| formula | space group | system | functional | remark | result |
|---|---|---|---|---|---|
| Ni | Fm-3m | B trapped at a vacancy, ferromagnetic, B next to 8 Ni | RPBE | - | nearest B–Ni separation 2.13 Å; B–vacancy distance (vacancy on the nearest ideal Ni site) 0.54 Å |
| clean Co(0001) surface | - | N atom (bonded to C and N, and to Co of the surface) of intact adsorbed 1,2,4-triazole, θ = 1.19 nm⁻² | PBEsol ΔSCF on r2SCAN+rVV10 geometries | its lab check passed, but had no case like this | N 1s binding energy (referenced to the Fermi level, calibrated to one measured line) 400.28 eV |
| amorphous SiO$_2$ with a surface OH concentration of 4.1 per nm² | - | reaction O-H* + O-GeI3* → (O)2GeI2* + HI (later ligand exchange; following O-H* + GeI4 → O-GeI3* + HI; the grafted Ge is bonded to one O of the surface), cell cross-section 1.45 nm² parallel to the surface | RPBE//r2SCAN+rVV10 | r2SCAN+rVV10 missed its lab check on barriers; one patch of a glass that a learned potential made | ΔE‡ 1.56 eV; ΔE‡_rev (adsorbed products) 0.53 eV |
| rhombohedral LaAlO$_3$ | - | V$_{Al}$-Hf$_{Al}$ complex, charge -2, atom: O with 1 Al at 1.80 Å and 4 La at 2.38 to 2.73 Å, 2.1 Å from the defect | r2SCAN ΔSCF | such values missed their lab check | O 1s core-level shift relative to the perfect crystal -1.13 eV; initial-state term of ΔE$_B$(O 1s) (defective minus perfect crystal) -0.95 eV; final-state contribution to the O 1s core-level shift relative to the perfect crystal -0.18 eV |
| added Ba atom in a-Si$_2$N$_2$O | - | ε$_F$ = E$_g$/2, referenced to the VBM | PBEsol on r2SCAN geometries | not checked against measurements; a learned potential made the glass; no lower charge was tried; the guest binds to a flaw of the glass in some cells | q of the most stable charge state 0.00 e |
| cyclo[CH$_2$CH$_2$CH$_2$CH$_2$CH$_2$CH$_2$]* → cyclo[CH$_2$CH$_2$CH$_2$CH$_2$CH$_2$CH]* + H* on Pt(111) | - | - | optB88-vdW//rev-vdW-DF2 | not checked against measurements | surface reaction energy ΔE, each adsorbate in its own cell 0.00 eV |
| Al4Sb3As | P-43m | W on Al's site, an ordered alloy | DD-RSH-CAM | - | maximum stable charge state 1 e |
| Mo(CO)6 on an initially clean (110) surface of GaAs | - | coverage 0.74 × 10¹⁴ cm⁻², molecular state | r2SCAN+rVV10 | - | closest nonbonded contact between adsorbate O and surface Ga 2.70 Å; largest Mo-C bond length change upon adsorption -0.020 Å |
| HfH(NH2)Cl2 adsorbed on Hf/N-terminated HfN(100) | - | - | r2SCAN+rVV10//rev-vdW-DF2 | the same calculation in rev-vdW-DF2 missed its lab check | ΔE$_{form}$ (ref. Hf(s), HCl(g), NH$_3$(g), H$_2$(g)) -8.10 eV |
| oxidation of the Ge–Si bond in the SiGe cluster model GeH$_3$-SiH$_3$ by ClO⁻ in water | - | extra explicit H2O: 3, etchant: 1 mol/L, mechanism: one-step oxidation | PBE0-D3(BJ)/SMD//B3LYP-D4 | this method missed its lab check | Gibbs free energy of the reactant complex relative to the separated reactants at 25 °C 31.1 kJ/mol; Gibbs energy of the transition state relative to the separated reactants (Ge-O forms, Si-O forms, Ge-Si breaks and O-Cl breaks, 25 °C) 54.0 kJ/mol; ΔG of the product complex vs. separated reactants (25 °C) -353.1 kJ/mol |
| N dangling bond (backed by three Al) near the interface of Al$_2$O$_3$ on Al$_{0.25}$Ga$_{0.75}$N(0001) | - | 1.1 Å into the Al0.25Ga0.75N from interface 2, the N face, (000-1), of Al0.25Ga0.75N against Al2O3, total charge 0, reaction: N• + H2 → N-H + H | RPBE | one path at one site in one model; not checked against measurements | reaction energy from isolated reactants to isolated products 0.01 eV |
| bare GaN(10$\bar{1}$0) surface | - | band of the antisymmetric deformation of CH3 bonded to Si (6 modes per cell) at the reacting site after the step SiMe3(NMe2) → SiMe3* + NMe2*, cell covering 1.0 square nanometres | rev-vdW-DF2 | the product may have lower forms | intensity-weighted mean harmonic frequency 1409 cm^-1 |